Calculated properties

C14 Laves phase ZrTc$_{2}$(0001) surface
functional: RPBE
DFT (RPBE) adsorption energy for N*: -1.12 eV
DFT (RPBE) adsorption energy for O*: -1.65 eV
RPBE adsorption energy difference E$_{ads}$(N) − E$_{ads}$(O): 0.54 eV

Ce2GeSi (P21/m), (001) surface
functional: RPBE
DFT (RPBE) adsorption energy for N*: -1.05 eV

ThOs$_{2}$B$_{2}$(111) surface (Fddd)
functional: RPBE
DFT (RPBE) adsorption energy for N*: -1.01 eV

Er$_{2}$Ru$_{2}$Sn(11$\bar{1}$) surface (C2/c)
functional: RPBE
DFT (RPBE) adsorption energy for N*: -0.93 eV

La$_{2}$ScTiGe$_{2}$(001) surface (Immm)
functional: RPBE
DFT (RPBE) adsorption energy for N*: -0.51 eV

UHf3C4 (C2/m), (001) surface
functional: RPBE
DFT (RPBE) adsorption energy for N*: -0.89 eV

Ca$_{4}$YNi$_{8}$Si$_{2}$(211) surface (I4$_{1}$/a)
functional: RPBE
DFT (RPBE) adsorption energy for N*: -0.87 eV

MnFe5Ge3 (P-31m), (0001) surface
functional: RPBE
DFT (RPBE) adsorption energy for N*: 0.06 eV

SrLaNiSn(101) surface (Pnma)
functional: RPBE
DFT (RPBE) adsorption energy for N*: -2.18 eV

Pr$_{3}$IrTe$_{2}$ (C2/m)
functional: RPBE
DFT (RPBE) adsorption energy for N*: -0.51 eV

ThRu2Si (Cmcm), (010) surface
functional: RPBE
DFT (RPBE) adsorption energy for N*: -0.61 eV

CaGdTl$_{2}$(110) surface (P4/mmm)
functional: RPBE
remark: relaxed again to a volume 8% larger than its try's
DFT (RPBE) adsorption energy for N*: -0.53 eV

La$_{6}$NiCu$_{2}$Ge$_{3}$(001) surface (P2$_{1}$/m)
functional: RPBE
DFT (RPBE) adsorption energy for N*: -1.39 eV

SrThCu$_{2}$Ge$_{2}$N$_{2}$(111) surface (P4mm)
functional: RPBE
DFT (RPBE) adsorption energy for N*: 0.33 eV

Y$_{2}$Ni$_{3}$Ga (R$\bar{3}$m)
functional: RPBE
DFT (RPBE) adsorption energy for N*: -1.18 eV

Mn$_{3}$Fe$_{9}$Si$_{4}$(142) surface (Amm2)
functional: RPBE
DFT (RPBE) adsorption energy for N*: -0.92 eV

Y$_{2}$Mg$_{2}$Si$_{2}$Te(0001) surface (P6$_{3}$/mmc)
functional: RPBE
DFT (RPBE) adsorption energy for N*: 0.61 eV

Co2Si (Pnma), (013) surface, slab: large
functional: RPBE
DFT (RPBE) adsorption energy for N*: -0.25 eV
DFT (RPBE) adsorption energy for O*: -0.31 eV
RPBE adsorption energy difference E$_{ads}$(N) − E$_{ads}$(O): 0.06 eV

Ca$_{3}$Zn$_{2}$Ge$_{3}$(010) surface (Cmcm)
functional: RPBE
DFT (RPBE) adsorption energy for N*: 0.56 eV

Fe13Ga3 (Amm2), (100) surface
functional: RPBE
DFT (RPBE) adsorption energy for N*: -0.40 eV

Sr$_{6}$PbGeO$_{2}$(10$\bar{1}$4) surface (R32)
functional: RPBE
DFT (RPBE) adsorption energy for N*: 0.26 eV

MnFe$_{2}$Ni(111) surface (P4/mmm)
functional: RPBE
DFT (RPBE) adsorption energy for N*: -0.83 eV

Sr$_{19}$In$_{13}$(001) surface (P4/m)
functional: RPBE
DFT (RPBE) adsorption energy for N*: -0.50 eV

Ti$_{5}$TaC$_{6}$ (C2/m)
functional: RPBE
DFT (RPBE) adsorption energy for N*: 0.25 eV

Mo$_{10}$As$_{7}$(10$\bar{1}$) surface (Pm), slab: large
functional: RPBE
DFT (RPBE) adsorption energy for N*: -1.32 eV
DFT (RPBE) adsorption energy for O*: -1.15 eV
RPBE adsorption energy difference E$_{ads}$(N) − E$_{ads}$(O): -0.17 eV

Ca$_{2}$Ni$_{3}$(0001) surface (R$\bar{3}$m)
functional: RPBE
DFT (RPBE) adsorption energy for N*: -0.07 eV

Y$_{3}$SiTe$_{2}$ (C2/m)
functional: RPBE
DFT (RPBE) adsorption energy for N*: -0.70 eV

CaLaCu$_{4}$(011) surface (Imm2)
functional: RPBE
DFT (RPBE) adsorption energy for N*: -0.90 eV
DFT-RPBE N$_{2}$ adsorption energy: -0.25 eV
N adsorption energy minus N$_{2}$ adsorption energy (RPBE): -0.65 eV

Nb$_{2}$VO$_{3}$(100) surface (P4/mmm)
functional: RPBE
DFT (RPBE) adsorption energy for N*: -1.53 eV

Ti2GeSi3 (C2)
functional: RPBE
DFT (RPBE) adsorption energy for N*: -1.08 eV

YOsAl2 (Cmcm), (010) surface
functional: RPBE
DFT (RPBE) adsorption energy for N*: -0.83 eV

alpha-boron suboxide(10$\bar{1}$1) surface
functional: RPBE
DFT (RPBE) adsorption energy for N*: 0.26 eV